{"compound": "CuNi₂Se₆", "space_group": "Pnnm, No. 58", "method": "r²SCAN", "net spin moment [μB/atom]": 0.0}
{"compound": "Pt₈Ag (2-1-12) surface", "space_group": "P-31m, No. 162", "method": "r²SCAN", "electron work function [eV]": 5.3}
{"compound": "Tb₆PtBr₁₀", "space_group": "P-1, No. 2", "method": "r2SCAN+rVV10", "ΔE_f [eV/atom]": -1.9}
{"compound": "alpha-ThSi2-type lanthanum digermanide", "method": "r²SCAN", "density [g/cc]": 6.52, "E_compound − E_competing phases [meV/atom]": 16, "cohesion energy [eV/atom]": 4.64, "N(E_F) [per eV per atom]": 0.39, "experiment": "density 7.059 g/cm³ (α-ThSi2 type, pycnometric)"}
{"compound": "Ca₂HfO₄", "space_group": "P4₁22, No. 91", "method": "r²SCAN", "density [g/cc]": 5.21, "E_compound − E_competing phases [meV/atom]": 36, "cohesion energy [eV/atom]": 6.62}
{"compound": "RbGaH3", "space_group": "P21/c", "method": "r²SCAN", "bulk elastic modulus [GPa]": 13}
{"compound": "K₂NaSrCaY₃Mn₄O₁₆", "space_group": "P-1, No. 2", "method": "r²SCAN", "modulus of rigidity (G) [GPa]": 66, "elastic modulus [GPa]": 167}
{"compound": "RaThO3", "space_group": "Pm-3m", "method": "r2SCAN+rVV10", "ΔE_f [eV/atom]": -3.6}
{"compound": "Al₂Si₃₄C₃₅O", "space_group": "Amm2, No. 38", "method": "the study of doping limits (r2SCAN, against HSE06's band edges)", "p-type doping limit above the VBM [eV]": 0.79, "n-type doping limit (E_CBM − E_F) [eV]": 0.21, "doping limit (lesser of n-type and p-type) [eV]": 0.21}
{"compound": "ZrNi₂Si₂ (104) surface", "space_group": "I4/mmm, No. 139", "system": "spin-unpolarized", "method": "r²SCAN", "specific surface energy [J/m^2]": 2.0}
{"compound": "Ta₅SeS₂", "space_group": "P4/nmm, No. 129", "method": "r2SCAN+D4", "bulk elastic modulus [GPa]": 77}
{"compound": "Ta₄Rh₉Pt₇", "space_group": "Pm, No. 6", "method": "r²SCAN", "max. atomic moment [μB]": 0.29, "saturation magnetization [T]": 0.11, "absolute value of the spin polarization at E_F [%]": 0.00, "energy of the lowest non-ferromagnetic order relative to the ferromagnetic state [meV per magnetic atom]": 4}